{"formula": "Co(CH2CHCH2)(CO)3 + (CH3)2NNH2 → Co(CH3N(CH3)NH)(CO)3 + CH3CHCH2 (protonolysis, gas phase)", "xc": "ωB97M-V//ωB97X-D3(BJ)", "remark": "this method missed its lab check on activation energies", "activation enthalpy at 298 K (from separated reactants, singlet path) [kJ/mol]": 96.8}
{"formula": "hydroxylated monoclinic HfO2(-111), with 2.3 terminal OH and 2.3 bridging OH per nm², then modified (OH replaced by F: 4.6 per nm²)", "case": "recoil ejection of HfF from the surface, kick along the outward normal to the group HfF as a whole with ligands that it shared with its neighbours, which has 5 Hf-O, 1 Hf-F and 1 F-Hf bonds to the surface and whose Hf lies 1.19 Å below the highest atom, 1.31 nm² cell at 0 K, one trajectory after a recoil of 19.54 eV", "xc": "r2SCAN molecular dynamics", "remark": "may be off, as the trajectory didn't conserve energy well", "gain in potential energy (at 147.75 fs) [eV]": 11.36, "gain in potential energy (at 201.37 fs) [eV]": 13.23, "gain in potential energy (at 270 fs) [eV]": 14.31}
{"formula": "vacancy-mediated diffusion of substitutional Zn paired with a vacancy on the Al sublattice along the Σ3 (112)[1-10] symmetric tilt boundary of CsCl-type IrAl", "xc": "RPBE", "remark": "not checked against measurements", "segregation energy from the same defect in bulk IrAl (negative if bound) [eV]": 0.35}
{"formula": "4H-carborundum", "sg": "P63mc, #186", "case": "C-site Cl neighboring Si-site Sc, 4H polytype, charge -1, spin 1/2, on the hexagonal site of C and the quasi-cubic site of Si, about C1 symmetry, nucleus: Sc with 3 C at 2.06 to 2.14 Å and 1 Cl at 2.33 Å, part of the defect, 3.7 Å from the atom with the most spin", "xc": "r2SCAN on HSE06 geometries", "remark": "transition-metal guests' couplings missed their lab check", "isotropic ⁴⁵Sc hyperfine coupling a [MHz]": 0.17, "axial ⁴⁵Sc hyperfine coupling b (A∥ = a + 2b) [MHz]": 0.66}
{"formula": "reaction Rh(EtCp)(CO)2* → Rh(cyclo[C(CHCH3)CHCHCHCH])(CO)2* + H* on Rh(111) precovered with 7.6 CO per nm²", "case": "slab cell with a surface area of 1.57 nm²", "xc": "harmonic transition-state theory on RPBE//rev-vdW-DF2", "remark": "may be too fast, as any rise to the separated fragments isn't counted", "log10 of the forward rate constant in s⁻¹ (200 °C)": -4.1, "log10 of the forward rate constant in s⁻¹ (300 °C)": -1.3, "log10 of the forward rate constant in s⁻¹ (400 °C)": 0.7}
{"formula": "monoclinic zirconium(IV) oxide", "sg": "P21/c, #14", "case": "O-site Cl neighboring O-site F, charge -1, spin 1/2, on the O site with 3 Zr at a mean 2.09 Å and the O site with 3 Zr at a mean 2.09 Å, about C1 symmetry, nucleus: Zr with 7 O at 2.06 to 2.26 Å, 3.19 Å from the atom with the most spin", "xc": "PBEsol on HSE06 geometries", "remark": "hardly checked against measurements for such a metal; this charge is never the stable one; the orbital term is left out, and may be large; the isotropic part lacks core polarization", "axial ⁹¹Zr hyperfine coupling b (A∥ = a + 2b) [MHz]": -5.24}
{"formula": "hydroxylated (101) face of α-cristobalite SiO2 with 4.9 OH nm⁻² present as single silanols", "case": "band of the antisymmetric Hf-N stretch of N bonded to two C and Hf (mixed with the rock of CH3 bonded to N; symmetric N-C stretch of CH3 bonded to N; one mode per cell) at the reacting site after the step La-O-H* + Hf(NMe2)4 → La-O-Hf(NMe2)3* + HNMe2 (earlier: LaCp3 binds at O-H and loses Cp as CpH, then H2O replaces the grafted group's Cp with OH, releasing CpH (twice)), 1.6 nm² per periodic cell", "xc": "PBEsol", "remark": "not checked against measurements; another conformer than in r2SCAN+rVV10; other bonds also changed, which the equation doesn't show; the product may have lower forms", "infrared intensity (per cell, field normal to the surface) [km/mol]": 4.8}
{"formula": "rearranged form of amorphous Al2O3 with OH, then modified (added HF: 0.9 per nm²)", "case": "recoil ejection of AlF(OH) from the surface, kick along the outward normal to the group AlF(OH) as a whole, which has 2 Al-O bonds to the surface and whose Al lies 2.05 Å below the highest atom, 1.11 nm² cell at 0 K, one trajectory after a recoil of 16.22 eV", "xc": "r2SCAN molecular dynamics", "remark": "a learned potential made the glass", "force pulling the AlF(OH) back (at 7.7 fs) [eV/Å]": 4.11, "force pulling the AlF(OH) back (at 15.67 fs) [eV/Å]": 4.62, "force pulling the AlF(OH) back (at 24.06 fs) [eV/Å]": 4.13, "force pulling the AlF(OH) back (at 32.89 fs) [eV/Å]": 3.63, "force pulling the AlF(OH) back (at 43.39 fs) [eV/Å]": 3.37, "force pulling the AlF(OH) back (at 55.39 fs) [eV/Å]": 3.23}
{"formula": "a-InGaZnO (In:Ga:Zn = 3:2:1)", "case": "O atom (bonded to 2 In and 2 Ga; to 1 In and 2 Ga without the defect; 2.55 Å from the defect) at an O vacancy (charge 0; the missing O was bonded to 2 In and 2 Ga; nearest metals Ga at 1.7 Å, Ga at 1.8 Å, In at 2.0 Å, In at 2.4 Å and In at 3.5 Å)", "xc": "LAK on r2SCAN geometries", "remark": "such values missed their lab check; a learned potential made the glass; includes a lasting rearrangement of the glass", "quadrupole coupling C_Q of ¹⁷O [MHz]": -3.34}
{"formula": "bare CoSi2(111), ending in a Si-Co-Si trilayer", "case": "ordered monolayer of the thiol C12H26S (R-SH → RS* + ½ H2, R = dodecyl)", "xc": "rev-vdW-DF2", "remark": "not checked against measurements; a small difference, which magnifies errors", "reaction energy per added molecule (on going from 3.28 to 4.10 per nm², negative if favourable) [eV]": -2.1, "reaction energy per added molecule (on going from 4.10 to 5.47 per nm², negative if favourable) [eV]": 1.6}
{"formula": "H-terminated Si(100)-(2×1) (one H per dimer atom) after addition of 3.4 HCl per nm²", "case": "recoil ejection of H from the surface, 1.18 nm² slab at 0 K, H launched along the outward normal from 2.10 Å below the top atom, 1 bond to substrate Si", "xc": "RPBE on r2SCAN geometries", "remark": "the same calculation in r2SCAN missed its lab check on differences between elements' cohesive energies", "frozen-atom removal energy (to take neutral H far away with every atom frozen) [eV]": 3.32}
{"formula": "bare Ag(111)", "case": "ordered monolayer of the carboxylic acid C12H22O2 (R-COOH → RCOO* + ½ H2, R = undec-10-enyl), 5.56 molecules per nm², 2 per cell", "xc": "rev-vdW-DF2", "remark": "this kind of calculation missed its lab check; such tilts were far too large", "mean tilt of the tails from the surface normal [degrees]": 28}
{"formula": "B4 zinc monoxide", "case": "Zn-site Ga neighboring O-site N, charge 0, Cs symmetry, local vibrational mode: the 4th highest of 4, mostly of atoms other than the defect's N, in a phonon gap", "xc": "r2SCAN", "share of the mode's kinetic energy (on a Ga 1.85 Å from the defect's N)": 0.26, "share of the mode's kinetic energy (on a Zn 1.94 Å from the defect's N, the higher in share of 2 such)": 0.17, "share of the mode's kinetic energy (on a Zn 1.94 Å from the defect's N, the lower in share of 2 such)": 0.15, "share of the mode's kinetic energy (on a Zn 1.95 Å from the defect's N)": 0.15}
{"formula": "the reaction Ni(CH3CH(CH2)NCHCHNCH(CH3)CH3)(iPr-dad)* → Ni(iPr-dad)* + CH3CH(CH2)NCHCHNCH(CH3)CH3* on Al-terminated NiAl(100)", "case": "iPr-dad: 1,4-diisopropyl-1,4-diazabutadiene", "xc": "rev-vdW-DF2", "remark": "the saddle has no imaginary mode on a rigid slab; DFT didn't follow the whole path", "Ni-N distance in the transition state (breaking bond) [Å]": 3.06, "net Bader charge on the adsorbate in the transition state [e]": -4.81, "zero-point correction to the forward barrier [eV]": -0.02}
{"formula": "reaction IrCp(CO)2* → Ir(CO)2* + (Cp)* on Ir(111) precovered with 1.9 (Cp) per nm²", "case": "slab cell with a surface area of 1.61 nm²", "xc": "optB88-vdW//rev-vdW-DF2", "remark": "the same calculation in rev-vdW-DF2 missed its lab check on clean surfaces' barriers; an adsorbate's ring lies on the surface, and has nearly left its metal; the layer has a lower arrangement that the search missed", "activation barrier from the adsorbed reactant [eV]": 0.57}
{"formula": "interstitial Sn atom in Si-rich hydrogenated amorphous silicon nitride (a-SiN:H) containing 13 at.% H", "case": "mean over the most stable site of each cell", "xc": "PBEsol on r2SCAN geometries", "remark": "not checked against measurements; the glass is a bond-switching model", "transition level above valence band (+2/0) [eV]": 0.43}